{"formula": "(10-14) PbTi(BO3)2 surface", "sg": "No. 148", "xc": "r2SCAN+rVV10", "surface energy γ [J/m²]": 0.76}
{"formula": "(10-10) hexagonal Laves phase WBe2 surface", "xc": "r2SCAN", "surface energy γ [J/m²]": 3.51}
{"formula": "TaAsTe", "sg": "Immm", "case": "(010) surface", "xc": "r2SCAN+rVV10", "surface energy γ [J/m²]": 0.48}
{"formula": "IrGe2", "sg": "Fm-3m", "case": "(331) surface", "xc": "r2SCAN", "surface energy γ [J/m²]": 1.03}
{"formula": "Cd2ZnTe2Se", "sg": "P3m1", "case": "(11-20) surface", "xc": "r2SCAN+rVV10", "surface energy γ [J/m²]": 0.39}
{"formula": "LiSiBO4", "sg": "I-4", "case": "(100) surface", "xc": "r2SCAN+rVV10", "surface energy γ [J/m²]": 1.39}
{"formula": "SiTe", "sg": "Cmcm", "case": "(001) surface", "xc": "r2SCAN+rVV10", "surface energy γ [J/m²]": 0.13}
{"formula": "BaGd2NiO5", "sg": "Immm", "case": "(010) surface", "xc": "r2SCAN+U", "surface energy γ [J/m²]": 0.98}
{"formula": "Mn2Ga3", "sg": "P4/m", "case": "(100) surface", "xc": "r2SCAN", "surface energy γ [J/m²]": 1.13}
{"formula": "(201) ZrTiC surface", "sg": "No. 12", "xc": "r2SCAN", "surface energy γ [J/m²]": 1.92}
{"formula": "T2-MgAl2C2", "sg": "P-3m1", "case": "(0001) surface", "xc": "r2SCAN", "surface energy γ [J/m²]": 1.36}
{"formula": "(221) cubic potassium tin trichloride surface", "xc": "r2SCAN+rVV10", "remark": "perhaps lowered by a distortion", "surface energy γ [J/m²]": 0.05}